hexagonal Se2Zr (P6_3mc) | r2SCAN + SOC (remark: The undoped crystal's own electrons and holes change the coefficient by 10 μV/K or more up to 10¹⁸ per cm³ at 600 K and up to 10¹⁹ at 900 K, and the second set's often at heavier doping and lower temperature too. Those values hang on the gap, and on giving electrons and holes the same relaxation time. r2SCAN usually makes a gap too narrow. HSE06 gives these bands a gap of 0.92 eV) | equilibrium electron-hole pair density of the undoped crystal at 600 K 4.7e+17 per cm³ | equilibrium electron-hole pair density of the undoped crystal at 900 K 6.5e+18 per cm³
PrRuSi2 (P21/m) | r2SCAN | pressure dependence ∂ν_i/∂P of the highest-frequency vibration 5.0 cm-1/GPa | Grüneisen parameter of the highest-frequency mode 1.53 | smallest Gruneisen parameter of phonon modes at 50 cm-1 and above 0.83 | bulk modulus B 130 GPa
orthorhombic Ba2N3V (Cmce) | r2SCAN + SOC | Seebeck coefficient α at 900 K without doping -613 μV K⁻¹
hexagonal BSi2Ti6 (P-62m) | r2SCAN | upper limit of the phonon spectrum 639 cm^-1 | average phonon wavenumber 287 cm^-1 | Θ_D from the first moment of the phonon DOS 551 K | widest gap in the phonon density of states 134 cm^-1 | energy of zero-point lattice vibrations 53.4 meV per atom | gravimetric heat capacity at constant volume (298 K) 0.535 kJ/(kg K)
triclinic F6InNi (P-1), at T = 300 K | r2SCAN+U | phonon frequency below which 50% of the heat is carried 51 cm^-1 | phonon frequency below which 90% of the heat is carried 145 cm^-1
hexagonal O7P2Si (P6_3/m) | r2SCAN | Froehlich coupling parameter of the electron polaron 1.86 | electron polaron binding energy E_p 209 meV | electron polaron mass 0.75 m₀ | dimensionless Fröhlich hole–phonon coupling constant 4.03 | h⁺ polaron binding energy 465 meV | m* (hole polaron) 8.6 m₀
rock-salt LuN, at T = 600 K | r2SCAN | frequency ω at which the normalized cumulative κ_L of 100 nm grains reaches 50% 128 cm^-1 | frequency ω at which the normalized cumulative κ_L of 100 nm grains reaches 90% 387 cm^-1
LiMg(NH3)2(BH4)3 (P63/m) | r2SCAN (remark: without LO-TO splitting) | top zone-centre optical mode 3514 cm^-1
monoclinic Al5CuTe8 (C2) | r2SCAN+rVV10 | 1D u_rms(Cu) at 298 K 0.134 Å | 1D u_rms(Al) at 298 K 0.112 Å | 1D u_rms(Te) at 298 K 0.109 Å
half-Heusler BiHfIr, p-type carriers | r2SCAN + SOC (remark: The undoped crystal's own electrons and holes change the coefficient by 10 μV/K or more up to 10¹⁹ per cm³ at 300 K, up to 10²⁰ at 600 K and up to 10²⁰ at 900 K, and the second set's often at heavier doping and lower temperature too. Those values, of which some even have their sign reversed, hang on the gap, and on giving electrons and holes the same relaxation time. HSE06 gives these bands no gap) | Seebeck coefficient at 600 K and a carrier concentration of 1e+18 cm⁻³ -20 μV K⁻¹ | Seebeck coefficient at 600 K and a carrier concentration of 1e+19 cm⁻³ 29 μV K⁻¹ | Seebeck coefficient at 600 K and a carrier concentration of 1e+20 cm⁻³ 164 μV K⁻¹ | Seebeck coefficient at 600 K and a carrier concentration of 1e+21 cm⁻³ 87 μV K⁻¹
rhombohedral Ba8SSe3Te4 (R-3m), at T = 300 K | r2SCAN+rVV10 | a-axis lattice thermal conductivity of a single 100 nm grain 2.4 W/(m K) | κ_L along b in a single 100 nm grain 2.4 W/(m K) | κ_L ∥ c (within one 100 nm grain) 2.9 W/(m K)
monoclinic AgHfO5V (C2/c) | r2SCAN (remark: has imaginary modes; without LO-TO splitting) | top zone-centre optical mode 926 cm^-1
triclinic CaSe6Sn4 (P1) | r2SCAN+rVV10 | upper limit on the depth of the polar energy well -3.8 meV per atom | E_nonpolar − E_polar -3.8 meV per atom
triclinic B6Ba3Ge2O16 (P-1) | r2SCAN | wavenumber of the highest-lying longitudinal polar phonon 1430 cm^-1
orthorhombic CeO3Sr (Pnma) | r2SCAN | pressure dependence ∂ν_i/∂P of the highest-frequency vibration 5.6 cm-1/GPa | Grüneisen parameter of the highest-frequency mode 1.04 | smallest Gruneisen parameter of phonon modes at 50 cm-1 and above -0.6 | bulk modulus B 123 GPa [expt.: bulk modulus = 110 GPa (GdFeO3-type perovskite, isothermal, from high-pressure compression)]
rhombohedral Al4C3 (R-3m), at T = 600 K | r2SCAN | lattice thermal conductivity κ_L 13 W/(m K) | phonon thermal conductivity of the isotopically pure crystal 13 W/(m K) | lattice thermal conductivity at a grain size of 100 nm 9.6 W/(m K) | lattice thermal diffusivity 4.0 mm²/s | isochoric heat capacity per unit volume 3.20 MJ/(m³ K) | anharmonic phonon line width in % of frequency (heat-capacity-weighted average) 2.6